Calculated properties

r2SCAN+U predicts that Li4CuMn3(PO4)4 (space group Pm) has a Cu 3d electron count per atom (filled states) of 9.2, a centre of gravity of the occupied Cu 3d states with respect to the top of the valence band of -2.53 eV, a Mn 3d electron count per atom (filled states) of 5.2, a centre of gravity of the occupied Mn 3d states with respect to the top of the valence band of -2.41 eV, a P 3p electron count per atom (filled states) of 1.1 and a centre of gravity of the occupied P 3p states with respect to the top of the valence band of -6.72 eV.
r²SCAN predicts that CoGaAl (space group Pnma) has an Al 3p electron count per atom (filled states) of 2.0 and a normalized first moment of the occupied Al 3p projected density of states about E_F of -3.87 eV.
r²SCAN predicts that Sc6IrTe2 (space group P-62m) has a Sc 3d electron count per atom (filled states) of 1.9, a normalized first moment of the occupied Sc 3d projected density of states about E_F of -1.74 eV, an Ir 5d electron count per atom (filled states) of 8.1, a normalized first moment of the occupied Ir 5d projected density of states about E_F of -3.18 eV, a Te 5s electron count per atom (filled states) of 1.7 and a normalized first moment of the occupied Te 5s projected density of states about E_F of -12.84 eV.
r2SCAN+rVV10 predicts that GdPtBi (space group F-43m) has a Bi 6s electron count per atom (filled states) of 1.7, a normalized first moment of the occupied Bi 6s projected density of states about E_F of -11.65 eV, a Bi 6p electron count per atom (filled states) of 3.5 and a normalized first moment of the occupied Bi 6p projected density of states about E_F of -3.27 eV.